| compound | case | method | remark | result |
|---|---|---|---|---|
| amorphous InGaZnO4 (cooled at 270 K/ps) | Ga atom (bonded to 5 O; 3.80 Å from the defect) at an O vacancy (charge +2; the missing O was bonded to 1 In and 2 Ga; nearest metals Ga at 2.1 Å, In at 2.2 Å, Ga at 2.4 Å, Zn at 3.0 Å and Ga at 3.0 Å) | LAK on r²SCAN geometries | such values missed their lab check; a learned potential made the glass; includes a lasting rearrangement of the glass | quadrupole interaction constant C_Q of the ⁷¹Ga nucleus -19.6 MHz |
| bare Mo(110) versus 4H-SiC(0001), with one H on each top Si atom | initial uptake of MoO2Cl2 after the inhibitor (dimethylamino)trimethylsilane (100 Pa; a full layer wherever it stays), precursor at 10 Pa | transition-state theory on r²SCAN+rVV10 (no better than guessing on published processes) | this method missed its lab check on sticking probabilities; first steps on ideal surfaces, not a film's selectivity; the limits are for a further step that takes 1 s or no time; this approach missed its lab check on selectivity; uptake on Mo(110) may be too high | lower limit of log10 of the uptake rate on Mo(110) over that on H-terminated SiC (400 °C) 11.3; lower limit of log10 of the uptake rate on Mo(110) over that on H-terminated SiC (550 °C) 10.1; upper limit of log10 of the uptake rate on Mo(110) over that on H-terminated SiC (400 °C) 12.4; upper limit of log10 of the uptake rate on Mo(110) over that on H-terminated SiC (550 °C) 13.2 |
| gas-phase ion-pair formation e⁻ + Ru(EtCp)Me(CO)2 → Ru(EtCp)(CO)2⁺ (rearranged) + CH3⁻ + e⁻ | - | PBE0-D3(BJ)//ωB97X-D3(BJ) | not checked against measurements | thermodynamic threshold (T = 0 K) 9.02 eV |
| W(110) (clean surface) | MoF6 adsorbed on a full inhibitor layer of acetylacetone (enol) (bound by Hacac → C5H7O2* + ½ H2; 2.7 per nm²), less one molecule per cell,, 1.48 nm² cell, gas at 10 Pa | transition-state theory on r²SCAN+rVV10 | not checked against measurements; with estimated vibrations | lg θeq for molecular adsorption at 400 °C, with no reactions considered 0.0 |
| Si(100)-(2×1) with the dangling bond of each dimer atom saturated by H | gain peak (mostly the rock of CH3 bonded to N; the higher in wavenumber of 2 such) in the infrared difference spectrum (after less before, reacting groups only, field normal to the surface, 20 cm-1 line width) of the step Si-H* + HfCp(NMe2)3 → Si-Hf(C5H5)(NMe2)2* + HNMe2, 1.2 nm² cell | r²SCAN+rVV10 | not checked against measurements; this method's intensities are noisy on Si and Ge, and weak ones by twofold or more; the product may have lower forms | IR band strength gained per cell, quoted for a single line with the same peak height 5.3 km/mol |
| 27.6 O atoms per nm² between two CsCl-type NiAl(110) crystals | listed from the bottom up, close-packed rows parallel | PBEsol + Landauer transport | the same calculation in r2SCAN missed its lab check on sharp joins of pure metals; an idealized interface; tunneling, so only an order of magnitude; its magnetic state is unsure; a lower structure may exist | AR_↑ 242 fΩ m²; specific resistance for spin-down electrons 242 fΩ m² |
| bare ruthenium (0001) substrate | band of the torsion of CH3 bonded to N (the lower in wavenumber of 2 such; 4 modes per cell) at the reacting site after the step Hf(NMe2)4 → Hf(NMe2)3* + NMe2*, 1.0 nm² cell | r²SCAN+rVV10 | such values missed their lab check in r2SCAN+rVV10; the product may have lower forms | lowest harmonic frequency in the band 308 cm⁻¹; position of the band's highest-lying mode in the harmonic approximation 355 cm⁻¹ |
| polar orthorhombic (Pca21) HfO2 with Be on 3.12% of the cation sites and compensating vacancies on 1.56% of the O sites | stress-free, one quasi-random Hf31BeO63 cell, single domain, axis 1 the long one and 3 along the polarization as counted from fluorite | r²SCAN+rVV10 | not checked against measurements | elastic stiffness constant C44 93 GPa; elastic stiffness constant C55 90 GPa; elastic stiffness constant C66 129 GPa |
| elementary step CHCCH* + * → CHC* + CH* on Mo(321) | - | RPBE//rev-vdW-DF2 | not checked against measurements | ΔEr (each adsorbed species calculated separately) -0.39 eV |
| clean Si(001)-(2×1) with one Ga substituted at the closest like top-layer site that is not bonded to the reaction site | reaction PH3(g) → PH2* + H* (dissociative adsorption) at the two atoms of one dimer (bare Si and bare Si), 2.36 nm² cell | transition-state theory on RPBE//r²SCAN+rVV10 | r2SCAN+rVV10 missed its lab check on barriers | log10 of the number of barrier crossings per second per free site from the gas at 1 Torr, 400 °C 1.7; log10 of the number of barrier crossings per second per free site from the gas at 1 Torr, 600 °C 1.9; log10 of the number of barrier crossings per second per free site from the gas at 1 Torr, 800 °C 2.0; log10 of the number of barrier crossings per second per free site from the gas at 1 Torr, 1000 °C 2.2 |
| F-covered Rh(111) (4.0 F atoms per nm² on the terrace) | etch step *RhF2 + *F → RhF3(g) (the Rh is an adatom, and takes F from the terrace), 0.99 nm² cell | r²SCAN+rVV10 | its electronic state is in doubt; r2SCAN+rVV10's magnetism here may be an artefact | ZPE(TS) − ZPE(IS) -0.01 eV |
| F2 adsorbed on TiN(111), with a full layer of O in the places of the next N, and H on one O in three | coverage 1.08 per nm², reacted: split into 2 × F (on Ti), 1 F-F bond opened | r²SCAN+rVV10 | an idealized termination | shortest bond length between an F atom of the adsorbate and an Ti atom of the surface 1.80 Å; min. d(H···F), H-bond with surface O-H as the donor 1.82 Å |
| methylated amorphous SiO2 (a model of SiOCH), with 2.8 Si-CH3 and 1.4 OH per nm² | reaction MeSO3H → O3SMe* + H* (by O-H scission, opening one of the surface's Si-O bonds; MeSO3H = methanesulfonic acid), 1.45 nm² cell | r²SCAN+rVV10 | one patch of a glass that a learned potential made; the slab may have a lower form | q_Bader of the reacting Si atom at the transition state 3.34 e; q_Bader of the reacting H atom at the transition state 0.64 e |
| a-HfO₂ with a surface OH coverage of 6.7 per nm² | reaction Ru(cymene)(chd) → Ru(cymene)* + chd (Ru(cymene)(chd) = (1,3-cyclohexadiene)(p-cymene)ruthenium), 1.19 nm² cell, gas at 10 Pa | transition-state theory on rev-vdW-DF2//r²SCAN+rVV10 | this method missed its lab check on sticking probabilities; a lower path may exist; crowded by its periodic images; one patch of a glass that a learned potential made; with estimated vibrations | log10 of the net rate per site in s⁻¹ at 150 °C, for this reaction in the absence of competing ones -28.0; log10 of the net rate per site in s⁻¹ at 250 °C, for this reaction in the absence of competing ones -23.2; log10 of the net rate per site in s⁻¹ at 350 °C, for this reaction in the absence of competing ones -19.9; log10 of the net rate per site in s⁻¹ at 450 °C, for this reaction in the absence of competing ones -17.5 |
| bare Ir(111) slab | surface Ir atom (bonded to 9 Ir, and to P of the adsorbate; 0.1 Å above the adsorbate-free surface's top heavy atom) beside intact adsorbed PH3, coverage 0.98 per nm² | r²SCAN+rVV10 | at best metastable, as a reacted form is lower | shortest Ir–Ir bond 2.74 Å; largest bond length d(Ir–Ir) 2.78 Å; surface–adsorbate Ir–P bond length 2.23 Å |
| ZrO₂:Sb (Pca2₁, 6.25% cation-site substitution, 1.56% of O sites vacant for charge balance) | stress-free, one quasi-random Zr30Sb2O63 cell | HSE06 | not checked against measurements | unit-cell dimension a 5.296 Å; lattice constant b 5.068 Å; unit-cell edge c 5.102 Å |